First-principles data

Task: estimate the mBEEF result for RuRh4(001) in I4/m, tetragonal (5.7 Å film).
Answer: vacuum work function 4.89 eV

Task: estimate the HISS result for the (11-20) surface of SrAg2Te2 in P-3m1 (6.9 Å film).
Answer: computed Eg (direct) 2.244 eV

Task: estimate the HSE06+D3 result for a sheet of ZrWMoS6 in Cm, monoclinic (2 layers).
Answer: energy of cleavage 0.34 J/m^2

Q: What does vdW-DF3-opt2 give for Si substituting for Ga in Sc2Pt2Ga in Immm (1 in 6)?
A: The substitutional energy is -0.02 eV.

Task: estimate the TPSS result for a P-for-Si substitution (site 5 of 5) in Ti3Si5C8 in Cm, monoclinic (1 in 10) (remark: doubtful: it includes the strain energy of another functional's geometry).
Answer: substitutional energy 1.00 eV

Task: estimate the PET-OMAD-S (machine-learned potential) result for ordered Li2BaAs0.5P1.5 in Amm2, orthorhombic.
Answer: G_VRH 39.40 GPa, VRH-averaged elastic modulus E 90.30 GPa, frequency of the highest optical mode at Γ in the computed cell 393.2 cm^-1, mixing enthalpy with respect to I4/mmm Li2BaAs2 and I4/mmm Li2BaP2 4.248 meV per atom, Poisson's ratio (Voigt–Reuss–Hill average) 0.146 and speed of sound (longitudinal, polycrystalline) 4.917 km/s

Task: estimate the MACE-MPA-0 (machine-learned potential) result for neutral antisite Cu on the In sublattice in Y3Cu2In3 in P31m, trigonal (24-atom cell, from the pure elements).
Answer: E_f 0.78 eV

Q: What does r²SCAN give for Ta3V3Rh2 in R32?
A: The lattice constant a is 6.997 Å, the lattice parameter c is 8.613 Å, the ρ_calc is 12.30 g/cm^3, the average distance from each atom to its closest neighbor is 2.546 Å and the shortest nearest-neighbor distance is 2.478 Å.

Task: estimate the HSEsol result for Ag2CuInS4(100) in I-4, tetragonal (14.0 Å film) (remark: doubtful: it includes the strain energy of another functional's geometry).
Answer: surface energy 0.20 J/m^2

Task: estimate the HSE result for ordered FeAsSb0.5P0.5 in C2/m, monoclinic (remark: doubtful: it includes the strain energy of another functional's geometry).
Answer: E_form 0.05 eV/atom

Task: estimate the GGA-PBEsol result for Fe substituting for Ag in L12 Pt3Ag in Pm-3m (1 in 8).
Answer: electronic density of states near the Fermi level (within about 0.4 eV) 0.883 states/eV per atom, spin polarization P close to the Fermi level -5.97 %, cell spin magnetic moment 4.045 Bohr magnetons and maximum site-projected spin moment 3.267 Bohr magnetons

Q: What does optB86b-vdW give for Sb substituting for Sn in L12 Pt3Sn in Pm-3m (1 in 8) (remark: doubtful: it includes the strain energy of another functional's geometry)?
A: The substitutional energy is 0.98 eV.

Q: What does r²SCAN give for Nb8Al in Fmmm?
A: The electronic density of states near the Fermi level (within about 0.4 eV) is 1.016 states/eV per atom.

Q: What does GGA-PBEsol give for FePdSb4(001) in P2_1/c, monoclinic (6.4 Å film)?
A: The net spin moment is 0.17 Bohr magnetons per atom.

Q: What does MACE-MPA-0+D3(BJ) (machine-learned potential) give for B substituting for Si in MgSiO3 post-perovskite in Cmcm (1 in 12)?
A: The substitutional energy is 3.97 eV.

Q: What does r²SCAN give for a neutral Fe monovacancy in Ru2FeAl in P4/mmm, tetragonal (32-atom cell)?
A: The electronic density of states near the Fermi level (within about 0.4 eV) is 0.689 states/eV per atom, the spin polarization P close to the Fermi level is 14.05 %, the cell spin magnetic moment is 21.1 Bohr magnetons and the maximum site-projected spin moment is 3.065 Bohr magnetons.

Q: What does GGA-PBEsol give for ordered Sc2Al0.5In0.5Se in P2/m, monoclinic?
A: The cell volume per atom is 21.1 Å³/atom.

Task: estimate the WC result for Cs2K2CdAsP in R3m, rhombohedral.
Answer: computed electronic band gap 0.79 eV

Q: What does v2-sregTM give for neutral antisite Ru on the Zn sublattice (site 3 of 4) in Ru2CuZn9 in P4/mmm, tetragonal (48-atom cell)?
A: The electronic density of states near the Fermi level (within about 0.4 eV) is 0.501 states/eV per atom.

Task: estimate the HSE result for Ba6Cu3Al2Ga19 in P2, monoclinic (far pair) (remark: doubtful).
Answer: electronic density of states near the Fermi level (within about 0.4 eV) 0.288 states/eV per atom

Task: estimate the r²SCAN result for a Ti-for-Mn substitution in ZrMnIr in C2/m, monoclinic (1 in 12) (remark: doubtful).
Answer: cell spin magnetic moment 2.027 Bohr magnetons

Task: estimate the OFR2 result for Ca2LaCu4Si4 in Immm, orthorhombic.
Answer: electronic density of states near the Fermi level (within about 0.4 eV) 0.442 states/eV per atom

Q: What does r2SCAN0 give for a substitutional W dopant (site 2 of 2) in 4H-germanium in P6_3/mmc, hexagonal (1 in 32)?
A: The computed maximum gap around the Fermi energy is 1.329 eV, the computed occupied-unoccupied gap is 1.329 eV, the cell spin magnetic moment is 2 Bohr magnetons and the maximum site-projected spin moment is 1.397 Bohr magnetons.

Task: estimate the PET-OMat-S (machine-learned potential) result for a vanadium-for-Ti substitution (site 1 of 2) in Ti3Sn in I4/mmm, tetragonal (1 in 27).
Answer: substitutional energy 0.52 eV